First-principles data

Within r2SCAN+rVV10, C14H14O3 (space group P2_1, monoclinic) is found to have a hole eff. mass (b direction) of 7.5 m₀ and an a-axis hole mass m_h,a of 13 m₀. Within r2SCAN+rVV10, KZnPuS3 (space group Cmcm) is found to have a hole effective mass along the c axis of 0.66 m₀ and an a-axis hole mass m_h,a of 2.9 m₀. Within r2SCAN+rVV10, Ba3GeSe4 (space group Pmn21) is found to have an a-axis hole mass m_h,a of 0.74 m₀, a hole eff. mass (b direction) of 2.8 m₀ and a hole effective mass along the c axis of 3.0 m₀. Within r2SCAN+rVV10, K2TiSb2Se6 (space group C2/m, monoclinic) is found to have a hole eff. mass (b direction) of 0.12 m₀, an a-axis hole mass m_h,a of 0.24 m₀ and a m_h* (⊥ ab plane) of 4.6 m₀. KBa2NpS5 (space group Immm, orthorhombic) was studied in r2SCAN+rVV10, where its a-axis hole mass m_h,a equals 1.0 m₀ and its hole eff. mass (b direction) equals 14 m₀. C12H17NS2 (space group P2_1, monoclinic) was studied in r2SCAN+rVV10, where its effective mass of holes at 17° to the ab-plane normal equals 5.4 m₀ and its hole eff. mass (b direction) equals 6.9 m₀. InSe2 (space group C2/m, monoclinic) was studied in r2SCAN+rVV10, where its hole eff. mass (b direction) equals 0.22 m₀, its hole effective mass along the c axis equals 1.1 m₀ and its m_h* normal to the bc plane equals 10 m₀. MnSb4SeS6 (space group C2/m) was studied in r2SCAN+rVV10, where its hole eff. mass (b direction) equals 0.66 m₀, its hole mass m_h at 14 degrees from [10−1] equals 0.67 m₀ and its hole mass m_h at 19 degrees from [101] equals 1.1 m₀.